| Crystal | Space group | Theory | Remark | ΔEf [eV/atom] |
|---|---|---|---|---|
| CoRuSi4 | P4/mmm, No. 123 | PET-OMat-S (machine-learned potential) | - | -0.35 |
| CoNiSi6Ti | Imm2, No. 44 | r2SCAN | doubtful: it includes the strain energy of another functional's geometry | -0.31 |